DFT results

Rh5Cu (P4/mmm), (110) surface, 7.6 Å film by LDA (remark: doubtful: it includes the strain energy of another functional's geometry) → surface energy per unit area 2.9 J/m2
Ni₂PtZr₂(100) (P4/mbm), 3.4 Å film by MACE-MPA-0 (machine-learned potential) → surface energy per unit area 1.9 J/m2
Cu₂Mg₂Sn₂Sr(10-11) (R-3m), 11.5 Å film by TM (remark: doubtful: it includes the strain energy of another functional's geometry) → surface energy per unit area 1.3 J/m2
CdCl₂OPb(010) (P2₁/c), 12.1 Å film by r2SCAN → surface energy per unit area 0.2 J/m2
Co₇Ir(11-20) (R-3m), 6.3 Å film by SevenNet-0 (machine-learned potential) → surface energy per unit area 2.5 J/m2
AgGd₂Zn(110) (P4/mmm), 5.1 Å film by BEEF-vdW (remark: doubtful: it includes the strain energy of another functional's geometry) → surface energy per unit area 1.0 J/m2
Ag₂W₅(110) (C2/m), 13.1 Å film by PBEsol → surface energy per unit area 2.9 J/m2
LiCdInSe3 (Cm), (010) surface, 8.4 Å film by MACE-MPA-0 (machine-learned potential) → surface energy per unit area 0.3 J/m2
CoIn₂Sc₃(110) (P4/mmm), 9.0 Å film by LDA (remark: doubtful: it includes the strain energy of another functional's geometry) → surface energy per unit area 1.4 J/m2
Pt₂Te(0001) (P6₃/mmc), 13.0 Å film by PET-OMat-S (machine-learned potential) → surface energy per unit area 1.7 J/m2
Cd₄HgS₃Se₂(010) (Imm2), 10.5 Å film by LDA (remark: doubtful: it includes the strain energy of another functional's geometry) → surface energy per unit area 0.5 J/m2
Fe₂La₃N₃P₂(100) (I4/mmm), 5.6 Å film by PBEsol (remark: doubtful: the cells may differ in a second way, such as a distortion that only some of them made, so their differences needn't come from the stated change) → surface energy per unit area 1.9 J/m2
Ba₄Bi₂S(010) (C2/m), 9.6 Å film by WC (remark: doubtful: it includes the strain energy of another functional's geometry) → surface energy per unit area 0.7 J/m2
Al₅Cu₂Ir₂Ni(010) (Amm2), 6.3 Å film by MACE-MPA-0 (machine-learned potential) → surface energy per unit area 1.4 J/m2
AsS₂Sc₃(10-10) (P-3m1), 6.4 Å film by PET-MAD-S 1.6 (machine-learned potential) → surface energy per unit area 1.4 J/m2
BaAg2HfSe4 (I222), (001) surface, 8.5 Å film by optB88-vdW (remark: doubtful: it includes the strain energy of another functional's geometry) → surface energy per unit area 0.4 J/m2
Hg2ZnS3 (Cmc21), (010) surface, 7.0 Å film by optB88-vdW (remark: doubtful: it includes the strain energy of another functional's geometry) → surface energy per unit area 0.4 J/m2
PbCd4Te5 (Imm2), (100) surface, 6.9 Å film by vdW-DF3-opt2 (remark: doubtful: it includes the strain energy of another functional's geometry) → surface energy per unit area 0.3 J/m2
Ta₃W₅(110) (P4/mmm), 6.8 Å film by PET-MAD-S 1.6 (machine-learned potential) → surface energy per unit area 3.2 J/m2
Ge₂Ni₂Pd₄Si(010) (Amm2), 5.4 Å film by LDA (remark: doubtful: it includes the strain energy of another functional's geometry) → surface energy per unit area 1.9 J/m2
AgCuIn₂S₄(100) (I-42m), 11.3 Å film by PBEsol → surface energy per unit area 0.9 J/m2
C₂OTi₄(001) (C2/m), 4.6 Å film by r2SCAN → surface energy per unit area 2.2 J/m2
CdO (Pm-3n), (111) surface, 3.6 Å film by HSE06 → surface energy per unit area 0.5 J/m2; vs measured: CdO (Fm-3m): mean surface energy = 0.5 J/m² (rough surface enthalpy from heat of dissolution of powder, heat of solution calorimetry)
AlAuNb(100) (I4mm), 8.9 Å film by HSE06 (remark: doubtful: it includes the strain energy of another functional's geometry) → surface energy per unit area 2.0 J/m2
cesium tin(IV) chloride(10-10) (P-3m1), 12.5 Å film by HSE06 → surface energy per unit area 0.1 J/m2
Au₂Sb(0001) (P6₃/mmc), 17.1 Å film by WC (remark: doubtful: it includes the strain energy of another functional's geometry) → surface energy per unit area 1.2 J/m2
CaSn₂Te₃(10-10) (P-3m1), 3.9 Å film by HSE06 → surface energy per unit area 0.4 J/m2
Cu₂GaLa₂(101) (P4/mbm), 3.5 Å film by WC (remark: doubtful: it includes the strain energy of another functional's geometry) → surface energy per unit area 1.3 J/m2
WRu2Zn (P4/mmm), (110) surface, 4.3 Å film by HISS (remark: doubtful: it includes the strain energy of another functional's geometry) → surface energy per unit area 2.8 J/m2
BCoNi(010) (Fdd2), 6.9 Å film by r2SCAN (remark: doubtful: it includes the strain energy of another functional's geometry) → surface energy per unit area 2.5 J/m2
Al₄NbNi₂Ru₃(010) (Amm2), 6.3 Å film by HSE06 (remark: doubtful: it includes the strain energy of another functional's geometry) → surface energy per unit area 2.3 J/m2
Nb2RhCo (P4/mmm), (110) surface, 5.9 Å film by r2SCAN+rVV10 → surface energy per unit area 2.8 J/m2